Simulation summary

r²SCAN+rVV10//rev-vdW-DF2 predicts that SiHCl2 adsorbed on Ru/Si-terminated CsCl-type RuSi(110) precovered with 3.1 PF3 per nm² (surface cell area 0.97 nm²) (remark: the same calculation in rev-vdW-DF2 missed its lab check on clean surfaces) has a formation energy referenced to gas-phase HCl, SiH4 and H2 of -2.96 eV and a shift in adsorption energy vs. the clean surface (positive if weaker) of 0.32 eV. PBEsol ΔSCF on r²SCAN geometries predicts that an O atom (bonded to 1 Ti at 1.98 Å and 2 Hf at 2.12 Å; 2.4 Å from the defect's centre; 1.9 Å into the monoclinic HfO2(010) from the electrode's outer plane) at an O vacancy (4.1 Å into the monoclinic HfO2(010) from the electrode's outer plane) in a stack of m-HfO2(010) with TiN(001) top and bottom electrodes and 7.5 additional O atoms per nm² (remark: atoms' shifts narrowly missed their lab check; one small model of the interface; includes a wider rearrangement of the stack; atoms move off their sites; the defect has rebonded away from its first site; a lower structure may be missing) has an O 1s CLS vs. the same atom with the defect absent of 0.56 eV, an O 1s chemical shift due to initial-state effects, relative to the same atom in the defect-free system of 0.32 eV and a final-state relaxation contribution to the O 1s BE shift vs. the same atom with no defect of 0.24 eV. DFT (r2SCAN) gives AlFe [Pm-3m] (pure shear stress on the (110) plane in the [001] direction) (remark: a lower, probably false magnetic state was set aside; run without spin, though a magnetic state lies lower at the highest stress; past the first instability in r2SCAN) a shortest interatomic distance d(Fe–Al) at the highest stress for pairs that were neighbours before straining of 2.32 Å, a largest separation of initially neighbouring iron and aluminum atoms at the highest stress reached of 2.91 Å, a minimum Fe–Fe distance at maximum stress among atoms that are neighbors in the unstrained crystal of 2.76 Å, a longest Fe–Fe bond length at peak stress (bonds as defined in the unstrained crystal) of 3.00 Å, a minimum Al–Al distance at maximum stress among atoms that are neighbors in the unstrained crystal of 2.76 Å and a longest Al–Al bond length at peak stress (bonds as defined in the unstrained crystal) of 3.00 Å. r²SCAN ΔSCF on r²SCAN+rVV10 geometries predicts that a Cl atom (in Cl4Ta; bonded to Ta, and to Ru of the surface; one of 3 alike) of the adsorbed product of the step TaCl5 → TaCl4* + Cl* on Ru(0001) (clean surface) (θ = 0.99 nm⁻²) (remark: not checked against measurements; the product may have lower forms) has a ΔEB(Cl 2p3/2) + Φ(adsorbate-free surface), relative to the average over 5 Cl bonded to Ta in gaseous TaCl5 of -2.09 eV, an initial-state part of the Cl 2p3/2 shift (relative to Cl bonded to Ta in gaseous TaCl5, a mean over 5 such atoms, after adding the adsorbate-free surface's work function) of 0.29 eV and a final-state (screening) part of the Cl 2p3/2 shift (relative to Cl bonded to Ta in gaseous TaCl5, a mean over 5 such atoms, after adding the adsorbate-free surface's work function) of -2.38 eV.